First-principles data

TaNbTe$_8$(100) slab (P422, no. 89), 19.9 Å slab by PBEsol (remark: doubtful: it includes the strain energy of another functional's geometry) → E$_{surf}$ 0.18 J/m²
TiGeSi(100) slab (Fdd2, no. 43), 4.9 Å slab by PBE (remark: doubtful: it includes the strain energy of another functional's geometry) → E$_{surf}$ 1.14 J/m²
Ti3NbN4 (P4/mmm), (110) surface, 10.8 Å film by PBEsol (remark: doubtful: it includes the strain energy of another functional's geometry) → E$_{surf}$ 1.55 J/m²
PbFCl-type SrFBr(100) slab, 6.3 Å slab by rVV10 (remark: doubtful: it includes the strain energy of another functional's geometry) → E$_{surf}$ 0.67 J/m²
antifluorite magnesium stannide(110) slab, 14.3 Å slab by PBE+D3(BJ) (remark: doubtful: it includes the strain energy of another functional's geometry) → E$_{surf}$ 0.82 J/m²
α-lead fluoride(001) slab, 11.5 Å slab by PBE → E$_{surf}$ 0.20 J/m²
RuNiSi4 (P4/mmm), (101) surface, 6.4 Å film by r²SCAN → E$_{surf}$ 1.20 J/m²
InGa$_2$P$_2$As(100) slab (Imm2, no. 44), 8.1 Å slab by PBE+D4 (remark: doubtful: it includes the strain energy of another functional's geometry) → E$_{surf}$ 0.83 J/m²
InGaBi$_2$(11-20) slab (P3m1, no. 156), 9.4 Å slab by PET-OMAD-S (machine-learned potential) → E$_{surf}$ 0.27 J/m²
altaite (lead telluride), (001) slab, 12.9 Å slab by WC → E$_{surf}$ 0.22 J/m²
trigonal lithium niobate(11-20) slab, 7.7 Å slab by PBE (remark: doubtful: it includes the strain energy of another functional's geometry) → E$_{surf}$ 1.04 J/m²
Li$_2$HfN$_2$(10-11) slab (P-3m1, no. 164), 10.0 Å slab by optB88-vdW (remark: doubtful: it includes the strain energy of another functional's geometry) → E$_{surf}$ 2.46 J/m²